Computed values

Within HSE06, trigonal Ni$_{3}$Cu$_{2}$Ga (P-3m1) is found to have an electronic density of states near the Fermi level (within about 0.2 eV) of 0.258 states/eV per atom.
monoclinic Pt$_{5}$Al (C2/m) was studied in HSE06, where its electronic density of states near the Fermi level (within about 0.2 eV) equals 0.592 states/eV per atom.
The (110) surface of Mg4ZrZn5 (P4/mmm) (4.5 Å film) was studied in PBEsol (remark: doubtful), where its electronic density of states near the Fermi level (within about 0.2 eV) equals 0.535 states/eV per atom.
The (11-20) face of trigonal BaInTeO$_{6}$ (P312) (film thickness 5.5 Å) was studied in HSE06, where its electronic density of states near the Fermi level (within about 0.2 eV) equals 0.568 states/eV per atom.
The (100) face of tetragonal IrCoNi$_{2}$Al$_{4}$ (I4mm) (film thickness 6.0 Å) was studied in r2SCAN, where its electronic density of states near the Fermi level (within about 0.2 eV) equals 0.641 states/eV per atom.
The (001) face of tetragonal MgAgBi (P4/nmm) (film thickness 6.9 Å) was studied in PBEsol, where its electronic density of states near the Fermi level (within about 0.2 eV) equals 0.335 states/eV per atom.
The (110) face of tetragonal Ag$_{4}$SnSb (P4/mmm) (film thickness 10.5 Å) was studied in vdW-DF-cx, where its electronic density of states near the Fermi level (within about 0.2 eV) equals 0.301 states/eV per atom.
The (001) face of tetragonal Zr$_{8}$Au (I4/mmm) (film thickness 4.2 Å) was studied in r2SCAN+SOC (remark: doubtful), where its electronic density of states near the Fermi level (within about 0.2 eV) equals 0.812 states/eV per atom.
Within LDA, the (100) surface of Rh2CoSb (I4/mmm) (3.9 Å film) is found to have an electronic density of states near the Fermi level (within about 0.2 eV) of 1.643 states/eV per atom, a spin polarisation of the electronic states near the Fermi level of -48.18 % and a largest local magnetic moment (spin contribution) of 1.768 Bohr magnetons.
Within TASK, a (001) thin film of CoNi$_{2}$Al$_{2}$ (around 7 Å in thickness, indices relative to the ordered structure's axes, outermost Ni exchanged for Pt) is found to have an electronic density of states near the Fermi level (within about 0.2 eV) of 0.300 states/eV per atom.
The (110) face of tetragonal Ti$_{4}$RhAg (P4/mmm) (film thickness 8.5 Å) was studied in r2SCAN, where its electronic density of states near the Fermi level (within about 0.2 eV) equals 1.103 states/eV per atom.
Within PBEsol, the (10-10) face of hexagonal VAu$_{3}$ (P6$_{3}$/mmc) (film thickness 9.9 Å) (remark: not the ground state) is found to have an electronic density of states near the Fermi level (within about 0.2 eV) of 1.091 states/eV per atom, a spin polarisation of the electronic states near the Fermi level of 56.37 % and a largest local magnetic moment (spin contribution) of 2.227 Bohr magnetons.
A (100) film of Y4Ru3Ni (about 7 Å thick ({110} on the underlying cubic axes), with Pd for the outermost Ni) was studied in PBEsol, where its electronic density of states near the Fermi level (within about 0.2 eV) equals 0.996 states/eV per atom.
A (100) thin film of LaIrGeN (around 10 Å in thickness, indices relative to the ordered structure's axes, outermost Ir exchanged for Pd) was studied in r2SCAN, where its electronic density of states near the Fermi level (within about 0.2 eV) equals 0.369 states/eV per atom.
rhombohedral CaTaN$_{2}$ (R-3m) was studied in PBEsol, where its electronic density of states near the Fermi level (within about 0.2 eV) equals 0.317 states/eV per atom and its average Fermi velocity equals 6.018 10⁵ m/s.
Within MS-PBEl, the (110) face of tetragonal MgNbPt$_{2}$ (P4/mmm) (film thickness 6.1 Å) is found to have an electronic density of states near the Fermi level (within about 0.2 eV) of 0.552 states/eV per atom.
Within r2SCAN, the (10-10) face of trigonal RhAuSn$_{2}$ (P-3m1) (film thickness 10.8 Å) is found to have an electronic density of states near the Fermi level (within about 0.2 eV) of 0.467 states/eV per atom.
Within HISS, the (11-20) face of rhombohedral V$_{3}$Ru$_{4}$Zn (R-3m) (film thickness 10.5 Å) is found to have an electronic density of states near the Fermi level (within about 0.2 eV) of 0.323 states/eV per atom.
The (010) face of monoclinic La$_{2}$Co$_{2}$Ge$_{2}$N (C2/m) (film thickness 3.9 Å) was studied in r2SCAN, where its electronic density of states near the Fermi level (within about 0.2 eV) equals 0.684 states/eV per atom.
Within r2SCAN+SOC, cubic PdCuZnAl (F-43m) is found to have an electronic density of states near the Fermi level (within about 0.2 eV) of 0.264 states/eV per atom and an average Fermi velocity of 12.04 10⁵ m/s.
Sr2CaAg6 (P6/mmm) was studied in PBEsol, where its electronic density of states near the Fermi level (within about 0.2 eV) equals 0.362 states/eV per atom.
Within LDA, the (001) face of orthorhombic TiCoAl (Cmcm) (film thickness 10.0 Å) is found to have an electronic density of states near the Fermi level (within about 0.2 eV) of 0.930 states/eV per atom.
Within HSE12s, Ti2Cr2C3 (C2/m) is found to have an electronic density of states near the Fermi level (within about 0.2 eV) of 0.482 states/eV per atom.
The (10-10) face of hexagonal Y$_{2}$RuIn$_{3}$ (P6$_{3}$/mmc) (film thickness 10.0 Å) was studied in HSE06, where its electronic density of states near the Fermi level (within about 0.2 eV) equals 0.564 states/eV per atom.
Within PBEsol, the (110) face of tetragonal Hf$_{5}$Ru$_{4}$In (P4/mmm) (film thickness 6.7 Å) is found to have an electronic density of states near the Fermi level (within about 0.2 eV) of 0.835 states/eV per atom.
The (101) surface of Y3CuZn2 (P4/mmm) (6.6 Å film) was studied in PBEsol, where its electronic density of states near the Fermi level (within about 0.2 eV) equals 1.075 states/eV per atom.
Within HSE06, trigonal Fe$_{2}$Co$_{3}$Ge (P-3m1) is found to have an electronic density of states near the Fermi level (within about 0.2 eV) of 0.112 states/eV per atom, a spin polarisation of the electronic states near the Fermi level of 99.88 % and a largest local magnetic moment (spin contribution) of 3.304 Bohr magnetons.
tetragonal MgY$_{2}$Se$_{3}$ (I4/mmm) was studied in HSE06, where its electronic density of states near the Fermi level (within about 0.2 eV) equals 0.258 states/eV per atom.
The (100) face of monoclinic PdTe$_{5}$ (P2/m) (film thickness 10.2 Å) was studied in r2SCAN, where its electronic density of states near the Fermi level (within about 0.2 eV) equals 0.543 states/eV per atom.
The (100) face of monoclinic YIr$_{3}$ (C2/m) (film thickness 8.6 Å) was studied in r2SCAN, where its electronic density of states near the Fermi level (within about 0.2 eV) equals 0.891 states/eV per atom.
Cr2As (P4/nmm) was studied in PBEsol (remark: doubtful), where its electronic density of states near the Fermi level (within about 0.2 eV) equals 0.697 states/eV per atom, its spin polarisation of the electronic states near the Fermi level equals -38.78 % and its largest local magnetic moment (spin contribution) equals 1.357 Bohr magnetons. Experimentally, Cr2As (P4/nmm) has an ordered moment of 0.4 μB (Cu2Sb type, for Cr, site M(I)).
A (0001) thin film of Ta$_{5}$Mo$_{2}$ (thickness ≈ 13 Å, indexed as {111} in the underlying cubic cell, Nb substituted for the outermost Ta) was studied in PBEsol, where its electronic density of states near the Fermi level (within about 0.2 eV) equals 1.101 states/eV per atom.